Crystal; Space group; System; Method; Remark; Result
SrCaFe4O7; Cc; -; the RPA on the spins' coupling (on r²SCAN+U's orbitals); -; lead of parallel spins by the RPA -121 meV per magnetic atom
AgTiF6; P-1, No. 2; -; the RPA on the spins' coupling (on r²SCAN+U's orbitals); too small to rank the orders; lead of parallel spins by the RPA -1 meV per magnetic atom
Li2MnF5; C2/c; -; the RPA on the spins' coupling (on r²SCAN+U's orbitals); -; "lead of parallel spins by the RPA -7 meV per magnetic atom; coupling across one anion by the RPA -3.3 meV"
Cu2Mg(PO4)2; P-1, No. 2; -; the RPA on the spins' coupling (on r²SCAN+U's orbitals); -; lead of parallel spins by the RPA -5 meV per magnetic atom
PbCrO(BO3); Pnma, No. 62; -; the RPA on the spins' coupling (on r²SCAN+U's orbitals); too small to rank the orders; lead of parallel spins by the RPA -2 meV per magnetic atom
CuMnCl3; C2/c, No. 15; -; the RPA on the spins' coupling (on r²SCAN+U's orbitals); too small to rank the orders; lead of parallel spins by the RPA 0.0 meV per magnetic atom
FePO4; Cmcm, No. 63; -; the RPA on the spins' coupling (on r²SCAN+U's orbitals); -; lead of parallel spins by the RPA -12 meV per magnetic atom
Li2VOF4; Cmcm, No. 63; -; the RPA on the spins' coupling (on r²SCAN+U's orbitals); too small to rank the orders; lead of parallel spins by the RPA 0.0 meV per magnetic atom
Co2Mn3O8; Pmn2_1, No. 31; u: 2.0; the RPA on the spins' coupling (on r²SCAN+U's orbitals); -; lead of parallel spins by the RPA -67 meV per magnetic atom
NaMo2(P2O7)2; P1, No. 1; -; the RPA on the spins' coupling (on r²SCAN+U's orbitals); too small to rank the orders; lead of parallel spins by the RPA 0.0 meV per magnetic atom
MnAsO4; P21/c; -; the RPA on the spins' coupling (on r²SCAN+U's orbitals); too small to rank the orders; lead of parallel spins by the RPA -2 meV per magnetic atom
TlCuMnS2; I-4m2, No. 119; -; the RPA on the spins' coupling (on r²SCAN+U's orbitals); -; "lead of parallel spins by the RPA -98 meV per magnetic atom; coupling across one anion by the RPA -24.5 meV"
MgMo2O4; Fd-3m, No. 227; -; the RPA on the spins' coupling (on r²SCAN+U's orbitals); -; lead of parallel spins by the RPA -328 meV per magnetic atom
Sr2Cu2VF12; P-1, No. 2; -; the RPA on the spins' coupling (on r²SCAN+U's orbitals); -; lead of parallel spins by the RPA -6 meV per magnetic atom
MgFe2Cr3O8; R3m, No. 160; -; the RPA on the spins' coupling (on r²SCAN+U's orbitals); -; lead of parallel spins by the RPA -44 meV per magnetic atom
NaCaFe2Si4O12; P1, No. 1; -; the RPA on the spins' coupling (on r²SCAN+U's orbitals); too small to rank the orders; lead of parallel spins by the RPA -1 meV per magnetic atom
tephroite (Mn2SiO4); -; -; the RPA on the spins' coupling (on r²SCAN+U's orbitals); -; lead of parallel spins by the RPA -20 meV per magnetic atom
BaMnF6; R-3m, No. 166; -; the RPA on the spins' coupling (on r²SCAN+U's orbitals); too small to rank the orders; lead of parallel spins by the RPA 0.0 meV per magnetic atom
CrTiBr6; P-31c; -; the RPA on the spins' coupling (on r²SCAN+U's orbitals); too small to rank the orders; lead of parallel spins by the RPA -3 meV per magnetic atom
wolframite-type MnMoO4; P2/c, No. 13; -; the RPA on the spins' coupling (on r²SCAN+U's orbitals); -; lead of parallel spins by the RPA -14 meV per magnetic atom
Tl2MoF5; C2/c; -; the RPA on the spins' coupling (on r²SCAN+U's orbitals); -; "lead of parallel spins by the RPA -8 meV per magnetic atom; coupling across one anion by the RPA -3.8 meV"
MnW(PO4)2; P2_1/m, No. 11; -; the RPA on the spins' coupling (on r²SCAN+U's orbitals); -; "lead of parallel spins by the RPA -20 meV per magnetic atom; coupling across one anion by the RPA -5.0 meV"
LiVF5·H2O; C2, No. 5; -; the RPA on the spins' coupling (on r²SCAN+U's orbitals); too small to rank the orders; lead of parallel spins by the RPA 0.0 meV per magnetic atom
Mn5(TeO3)4Cl2; P2_1/c, No. 14; -; the RPA on the spins' coupling (on r²SCAN+U's orbitals); -; lead of parallel spins by the RPA -13 meV per magnetic atom
Mg2VCl6; C2/m, No. 12; -; the RPA on the spins' coupling (on r²SCAN+U's orbitals); too small to rank the orders; lead of parallel spins by the RPA -1 meV per magnetic atom
MgV2O5; Cmcm, No. 63; -; the RPA on the spins' coupling (on r²SCAN+U's orbitals); -; lead of parallel spins by the RPA -7 meV per magnetic atom
Cu2NiSiO5; C2/m, No. 12; -; the RPA on the spins' coupling (on r²SCAN+U's orbitals); -; lead of parallel spins by the RPA -2 meV per magnetic atom
HgCrO(PO4); C2/c, No. 15; -; the RPA on the spins' coupling (on r²SCAN+U's orbitals); -; "lead of parallel spins by the RPA -22 meV per magnetic atom; coupling across one anion by the RPA -11.0 meV"
Rb2NpO4; I4/mmm; u: 1.0; the RPA on the spins' coupling (on r²SCAN+U's orbitals); too small to rank the orders; lead of parallel spins by the RPA 3 meV per magnetic atom
NiWO4; P2/c, No. 13; -; the RPA on the spins' coupling (on r²SCAN+U's orbitals); -; lead of parallel spins by the RPA -7 meV per magnetic atom
BaCoSiO4; P6_3, No. 173; -; the RPA on the spins' coupling (on r²SCAN+U's orbitals); too small to rank the orders; lead of parallel spins by the RPA -2 meV per magnetic atom
inverse spinel NiFe2O4; Imma, No. 74; -; the RPA on the spins' coupling (on r²SCAN+U's orbitals); -; lead of parallel spins by the RPA -204 meV per magnetic atom